Compound & System & Theory & Remark & Result \\
\hline
H_i in a-Ga2O3 & 180-atom supercell, sample 7 & HISS + transition-state theory with r2SCAN prefactors & a learned potential made the glass; the activation energy is too high, to judge by measurements & lg(D / cm² s⁻¹) at 100 °C for q = +1 -19.7; lg(D / cm² s⁻¹) at 200 °C for q = +1 -15.8 \\
interstitial H in a-InGaZnO4 at a reduced density of 5.24 g/cm³ & sample average & HSE06 (relaxed in HSE06) + transition-state theory with r2SCAN prefactors & a learned potential made the glass; the activation energy is too high, to judge by measurements & log₁₀(D / cm² s⁻¹) at 100 °C for EF = E_CBM, including trapping at q = -1 -17.9; log₁₀(D / cm² s⁻¹) at 200 °C for EF = E_CBM, including trapping at q = -1 -14.5; log₁₀(D / cm² s⁻¹) at 300 °C for EF = E_CBM, including trapping at q = -1 -12.4; log₁₀(D / cm² s⁻¹) at 400 °C for EF = E_CBM, including trapping at q = -1 -10.8 \\
interstitial H in amorphous In-Sn-Zn-O with an In:Sn:Zn atomic ratio of 1:1:1 & 150-atom supercell, sample 2 & HSE06 + transition-state theory with r2SCAN prefactors & a learned potential made the glass; the activation energy is too high, to judge by measurements on In-Ga-Zn oxides & lg(D / cm² s⁻¹) at 100 °C for q = +1 -19.9; lg(D / cm² s⁻¹) at 200 °C for q = +1 -16.3; lg(D / cm² s⁻¹) at 300 °C for q = +1 -13.9; lg(D / cm² s⁻¹) at 400 °C for q = +1 -12.2 \\
a-In-Ti-O (In:Ti = 5:1) containing an H_i defect & 155-atom supercell, sample 5 & HSE06 (relaxed in HSE06) + transition-state theory with r2SCAN prefactors & a learned potential made the glass; the activation energy is too high, to judge by measurements on In-Ga-Zn oxides & lg(D / cm² s⁻¹) at 100 °C for q = +1 -18.1; lg(D / cm² s⁻¹) at 200 °C for q = +1 -14.5; lg(D / cm² s⁻¹) at 300 °C for q = +1 -12.1; lg(D / cm² s⁻¹) at 400 °C for q = +1 -10.4 \\
a-In-Zn-O (In:Zn = 2:1) containing an H_i defect & 168-atom supercell, sample 7 & HISS + transition-state theory with r2SCAN prefactors & a learned potential made the glass; the activation energy is too high, to judge by measurements & lg(D / cm² s⁻¹) at 100 °C for q = +1 -18.5 \\